First-principles data

DFT-HSE06 gives Zr2AgCd [P4/mmm, no. 123] (on the lattice of Zr2AgZn) an average Fermi velocity of 3.747 10⁵ m/s.

WC gives Pb3HgSe4 [P4/mmm, no. 123] a D(E) averaged from about 0.2 eV below to about 0.2 eV above E_F of 0.170 states/eV per atom.

PET-OMat-S (machine-learned potential) gives AgCuAl2 [I-4m2, no. 119] a lowest zone-center optical phonon frequency (negative if imaginary) of 106.0 cm^-1.

r2SCAN+SOC predicts that mercury(II) molybdate [C2/c, no. 15] (+2.4% biaxial strain in the (100) plane, other dimensions held) has a strain energy per atom of 6.640 meV atom⁻¹ and an average in-plane stress (tensile positive) of 3.013 GPa.

TASK gives ScBiO2I2 [P4mm, no. 99] a calculated E_gap of 3.0 eV.

DFT-r2SCAN gives Pt2CuAl [P4/mmm] an elastic stiffness coefficient c13 of 185.1 GPa, an elastic stiffness coefficient c33 of 274.7 GPa, an elastic stiffness coefficient c44 of 111.7 GPa, a Hill-averaged Poisson ratio of 0.317, a polycrystalline longitudinal elastic wave velocity v_l of 4.859 km s⁻¹ and a v_t (polycrystal) of 2.517 km s⁻¹.

HSE06+D3(BJ) predicts that BiSbTe5 [Cm, no. 8] (-3% uniaxial strain along [010], other dimensions held) has a calculated E_gap of 0.7 eV.

GW (G0W0 from r2SCAN) predicts that Ba2AuBi [Fm-3m, no. 225] has a calculated minimum direct band gap of 1.337 eV.

vdW-DF-cx predicts that HfZr2Al [P4/mmm, no. 123] (remark: doubtful) has an average Fermi velocity of 2.901 10⁵ m/s.

DFT-HSE06 predicts that ScTaP [P4/nmm, no. 129] has a calculated E_gap of 0.0 eV.

SevenNet-l3i5 (machine-learned potential) predicts that NaLaHf2O6 [R3, no. 146] (remark: without LO-TO splitting) has an ω_max(Γ) of 785 cm^-1.

DFT-r2SCAN gives ordered Mg0.4Cd0.6S0.6Te0.4 [R3m, no. 160] (+1.6% uniaxial strain along [11-20], other dimensions held) a calculated E_gap of 0.6 eV.